Computed values

Ni₃ScZr₂ (#71) | DFT-PBEsol | calculated band gap: 0.00 eV
S₇SnTeW₃ (#156) | SCAN+rVV10 | volume per atom: 19.9 Å³ per atom
ordered YP₀.₂As₀.₈ (#71), +2.4% biaxial strain parallel to (001) | OFR2 | DOS near E_F (about ±0.2 eV): 0.087 states/eV per atom
WO3 (P-421m), +1% biaxial strain in the (110) plane | hybrid DFT (HSE06) | calculated band gap: 2.41 eV [experimental value: unstrained WO3 (phase not stated): band gap = 2.8 eV (orthorhombic)]
GdRhGa (C2/m) | PET-OMat-S (machine-learned potential) (remark: without LO-TO splitting) | top zone-centre optical mode: 246 cm^-1
Nb4GaC2P (P-6m2), at 3 GPa | DFT (r2SCAN) | lattice parameter a: 3.222 Å | c lattice constant: 12.35 Å | calculated density: 7.424 g/cc | average distance from each atom to its closest neighbor: 2.312 Å | minimum distance from C to its nearest neighbors: 2.176 Å | maximum first-shell C–neighbour separation r_max: 2.225 Å
PtRu (#123), [001]–[100] shear strain: +1.12% | r2SCAN-L | DOS near E_F (about ±0.2 eV): 1.467 states/eV per atom | average band velocity magnitude at E_F: 4.460 10⁵ m/s | strain energy: 1.133 meV/atom | shear stress σ_s: 2.147 GPa
CoFe₁₄Pb (#65) | DFT-PBEsol | calculated band gap: 0.00 eV